First-principles data

Task: estimate the r2SCAN result for monoclinic Au2HgSnS3Te (space group Cm, no. 8).
Answer: formation energy per atom -0.16 eV atom⁻¹

Q: What does r2SCAN give for monoclinic Ba2SrPbTe4 (space group P2/m, no. 10)?
A: The formation energy per atom is -1.68 eV atom⁻¹.

Q: What does r²SCAN+SOC give for cubic Hf2RuPd (space group Fm-3m, no. 225)?
A: The formation energy per atom is -0.70 eV atom⁻¹.

Task: estimate the r²SCAN+D3(BJ) result for triclinic HfSe2BrCl (space group P1, no. 1).
Answer: formation energy per atom -1.43 eV atom⁻¹

Task: estimate the RPA@r²SCAN result for hexagonal In2As (space group P63/mmc, no. 194).
Answer: formation energy per atom 0.02 eV atom⁻¹

Q: What does r²SCAN+D4+SOC give for rhombohedral In2Ga5P3Bi4 (space group R3m, no. 160) (remark: doubtful: it includes the strain energy of another functional's geometry)?
A: The formation energy per atom is -0.10 eV atom⁻¹.

Q: What does rVV10 give for rhombohedral ordered Cd0.4Zn0.6O (space group R3m, no. 160) (remark: doubtful: it includes the strain energy of another functional's geometry)?
A: The formation energy per atom is -1.36 eV atom⁻¹.

Q: What does r2SCAN give for Ga7N2P5 (space group R3m)?
A: The formation energy per atom is -0.35 eV atom⁻¹.